{"formula": "tetragonal DyAgO2", "sg": "I4_1/amd", "xc": "HSE03", "largest spin moment on one atom [μB]": 4.940}